{"compound": "Hf2NiS4", "space_group": "No. 8", "system": "temperature: 600, doping: 21", "method": "a relaxation time of 10 fs in r²SCAN with spin-orbit coupling", "maximum n-type power factor at 600 K (τ = 10 fs) [μW/(cm K²)]": 36.3, "maximum p-type power factor at 600 K (τ = 10 fs) [μW/(cm K²)]": 15.0}
{"compound": "ZnB2Se4", "space_group": "No. 82", "method": "r²SCAN, of the electrons alone", "RI": 2.679, "birefringence": 0.024}
{"compound": "In4NiMgLu", "space_group": "No. 123", "method": "DFT (r2SCAN)", "lowest principal resistivity ρ_min at 300 K (phonon scattering only) [μΩ cm]": 9.37, "resistivity anisotropy ρ_max/ρ_min": 2.17, "ρph(77 K) from Ziman's formula with r2SCAN [μΩ cm]": 2.14, "r2SCAN phonon-limited TCR at 300 K [% per K]": 0.35, "Drude momentum relaxation time at T = 300 K calculated with r²SCAN [fs]": 15.7, "plasma energy ħω_p (r2SCAN) [eV]": 5.23}
{"compound": "zirconium titanate (ZrTiO4)", "space_group": "No. 29", "method": "DFT (LDA)", "mean atomic volume [Å³ per atom]": 10}
{"compound": "Li2ICl", "space_group": "No. 227", "method": "r²SCAN+rVV10", "density [g/cm³]": 3.39, "E_compound − E_competing phases [meV atom⁻¹]": 60, "cohesive energy (E_coh) [eV atom⁻¹]": 3.19}
{"compound": "LiSi6As3", "space_group": "Cmc21", "method": "DFT (r2SCAN)", "mean atomic volume [Å³ per atom]": 21}
{"compound": "Al2YSi2", "space_group": "No. 164", "system": "element: Al", "method": "DFT (r2SCAN)", "mean screening shift of the Al 2p3/2 core level [eV]": 0.08}
{"compound": "KCaIrH6", "space_group": "F-43m", "method": "DFT (r2SCAN)", "E_compound − E_competing phases [meV atom⁻¹]": -14}
{"compound": "RaLiF3", "space_group": "No. 221", "system": "carriers: electrons", "method": "a thermal average over PBEsol's bands (fitted to HSE06's, with spin-orbit coupling)", "m*_cond (electrons, HSE06 bands) [mₑ]": 0.571}
{"compound": "BeHCl", "space_group": "No. 24", "method": "DFT (r2SCAN)", "density [g/cm³]": 1.66, "cohesive energy (E_coh) [eV atom⁻¹]": 3.31}
{"compound": "MoCaSrBaO6", "space_group": "No. 216", "method": "hybrid DFT (HSE06)", "total magnetic moment per atom [μB per atom]": 0.0}
{"compound": "Mg2PtCd", "space_group": "Fm-3m", "method": "DFT (PBE)", "ΔHf [eV atom⁻¹]": -0.5}